SrYSi2Te6 (R3) was studied in r2SCAN+rVV10, where its theoretical density equals 4.89 g/cc, its ΔE vs. competing phases equals 100 meV atom⁻¹, its atomization energy per atom equals 3.88 eV atom⁻¹ and its density of states at the Fermi level equals 0.75 per eV per atom.
LiSi2N3 (Cmc21) was studied in r²SCAN, where its theoretical density equals 3.00 g/cc and its atomization energy per atom equals 5.54 eV atom⁻¹.
Within r²SCAN, NiCu3 (Cmmm) is found to have a theoretical density of 9.24 g/cc, a ΔE vs. competing phases of 61 meV atom⁻¹, an atomization energy per atom of 4.02 eV atom⁻¹ and a density of states at the Fermi level of 0.45 per eV per atom.
Cs2InRhTe2Se2 (P-3m1) was studied in r2SCAN+rVV10, where its theoretical density equals 6.15 g/cc, its ΔE vs. competing phases equals 90 meV atom⁻¹ and its atomization energy per atom equals 3.42 eV atom⁻¹.
Within r2SCAN+rVV10, CdBe4PoTe4 (Imm2) is found to have a theoretical density of 5.77 g/cc and an atomization energy per atom of 3.31 eV atom⁻¹.
Within r²SCAN, Ca2Ir2Al (C2/c) is found to have a theoretical density of 7.83 g/cc, a ΔE vs. competing phases of -40 meV atom⁻¹, an atomization energy per atom of 5.08 eV atom⁻¹ and a density of states at the Fermi level of 0.48 per eV per atom.
Within r²SCAN, KNb3O8 (Cmcm) is found to have a theoretical density of 4.08 g/cc and an atomization energy per atom of 6.42 eV atom⁻¹.
TaNbC (P3m1) was studied in PBEsol, where its theoretical density equals 11.54 g/cc, its ΔE vs. competing phases equals 6 meV atom⁻¹ and its density of states at the Fermi level equals 0.25 per eV per atom.
Within HSE06+D3, Tl2S (P63/mmc) is found to have a theoretical density of 8.36 g/cc and a ΔE vs. competing phases of 32 meV atom⁻¹. Measurements on Tl2S (R-3) find a density of 8.39 g/cm³ (298 K).
V5O12 (P-1) was studied in r²SCAN, where its theoretical density equals 2.90 g/cc, its ΔE vs. competing phases equals 28 meV atom⁻¹ and its atomization energy per atom equals 5.86 eV atom⁻¹.
Li2Sm2Ge3 (Cmcm) was studied in r²SCAN, where its theoretical density equals 6.35 g/cc, its ΔE vs. competing phases equals -6 meV atom⁻¹ and its density of states at the Fermi level equals 0.18 per eV per atom.
Ti3C2Sb (P63/mmc) was studied in r²SCAN, where its theoretical density equals 6.04 g/cc, its ΔE vs. competing phases equals -5 meV atom⁻¹, its atomization energy per atom equals 6.16 eV atom⁻¹ and its density of states at the Fermi level equals 0.40 per eV per atom.
Within r²SCAN, PtAg3 (P63/mmc) is found to have a theoretical density of 12.91 g/cc, a ΔE vs. competing phases of 41 meV atom⁻¹, an atomization energy per atom of 3.58 eV atom⁻¹ and a density of states at the Fermi level of 0.28 per eV per atom.
KCu3Ni3Sc(P2O7)4 (P2) was studied in r2SCAN+U, where its theoretical density equals 3.93 g/cc and its ΔE vs. competing phases equals 41 meV atom⁻¹.
NiMnF8 (Pmmn) was studied in r2SCAN+rVV10, where its theoretical density equals 4.09 g/cc, its ΔE vs. competing phases equals 8 meV atom⁻¹ and its atomization energy per atom equals 3.65 eV atom⁻¹.
LiB2 (P6/mmm) was studied in r²SCAN, where its theoretical density equals 1.79 g/cc, its atomization energy per atom equals 4.67 eV atom⁻¹ and its density of states at the Fermi level equals 0.23 per eV per atom.
CsBa3Nb4O13 (P4/mmm) was studied in r²SCAN, where its theoretical density equals 5.83 g/cc, its ΔE vs. competing phases equals -7 meV atom⁻¹, its atomization energy per atom equals 6.38 eV atom⁻¹ and its density of states at the Fermi level equals 0.14 per eV per atom.
Within r2SCAN+rVV10, La4RhTe3 (P2/c) is found to have a theoretical density of 6.62 g/cc, a ΔE vs. competing phases of 31 meV atom⁻¹, an atomization energy per atom of 5.33 eV atom⁻¹ and a density of states at the Fermi level of 0.58 per eV per atom.
Within r²SCAN, BeSiP2 (Pna21) is found to have a theoretical density of 2.46 g/cc, a ΔE vs. competing phases of 12 meV atom⁻¹ and an atomization energy per atom of 4.25 eV atom⁻¹.
Hf2N2Po (I4/mmm) was studied in r²SCAN, where its theoretical density equals 11.10 g/cc, its atomization energy per atom equals 6.34 eV atom⁻¹ and its density of states at the Fermi level equals 0.17 per eV per atom.
Within r²SCAN, Pt2Ti4N3 (P-3m1) is found to have a theoretical density of 9.97 g/cc, an atomization energy per atom of 6.47 eV atom⁻¹ and a density of states at the Fermi level of 0.369 per eV per atom.
Within r²SCAN, Ba2GeO4 (C2/m) is found to have a theoretical density of 5.68 g/cc, a ΔE vs. competing phases of 32 meV atom⁻¹ and an atomization energy per atom of 5.45 eV atom⁻¹. In experiments on Ba2GeO4 (orthorhombic, Pnma), the density is 5.71 g/cm³.
CrSnNbO6 (P42nm) was studied in r²SCAN, where its theoretical density equals 5.89 g/cc, its ΔE vs. competing phases equals 31 meV atom⁻¹ and its atomization energy per atom equals 5.76 eV atom⁻¹.
Co7Ge2 (C2/m) was studied in r²SCAN, where its theoretical density equals 9.14 g/cc, its ΔE vs. competing phases equals 95 meV atom⁻¹, its atomization energy per atom equals 4.49 eV atom⁻¹ and its density of states at the Fermi level equals 0.84 per eV per atom.
Within r²SCAN, Ti2CuAu (P4/nmm) is found to have a theoretical density of 9.52 g/cc, a ΔE vs. competing phases of 37 meV atom⁻¹, an atomization energy per atom of 4.46 eV atom⁻¹ and a density of states at the Fermi level of 0.52 per eV per atom.
NaAlSnP2 (R3m) was studied in r2SCAN+rVV10, where its theoretical density equals 3.29 g/cc and its atomization energy per atom equals 3.60 eV atom⁻¹.
Within r²SCAN, Nb2Fe3Al3 (R-3m) is found to have a theoretical density of 6.29 g/cc, a ΔE vs. competing phases of 35 meV atom⁻¹, an atomization energy per atom of 4.98 eV atom⁻¹ and a density of states at the Fermi level of 0.64 per eV per atom.
Hf2Zr5B4N4 (P63/mmc) was studied in r²SCAN, where its theoretical density equals 8.41 g/cc, its atomization energy per atom equals 7.15 eV atom⁻¹ and its density of states at the Fermi level equals 0.201 per eV per atom.
Mg5Zn7O12 (Pm) was studied in r2SCAN+rVV10, where its theoretical density equals 4.55 g/cc, its ΔE vs. competing phases equals 52 meV atom⁻¹ and its atomization energy per atom equals 4.46 eV atom⁻¹.
RbUO3 (Pm-3m) was studied in r²SCAN, where its theoretical density equals 7.59 g/cc, its ΔE vs. competing phases equals -62 meV atom⁻¹ and its atomization energy per atom equals 6.13 eV atom⁻¹.
Within r2SCAN+rVV10, Zn3WO6 (R-3) is found to have a theoretical density of 7.24 g/cc, a ΔE vs. competing phases of 96 meV atom⁻¹ and an atomization energy per atom of 4.93 eV atom⁻¹.
Within r²SCAN, Sc5Pt26Te10 (I-4) is found to have a theoretical density of 12.89 g/cc, a ΔE vs. competing phases of 25 meV atom⁻¹, an atomization energy per atom of 5.37 eV atom⁻¹ and a density of states at the Fermi level of 0.42 per eV per atom.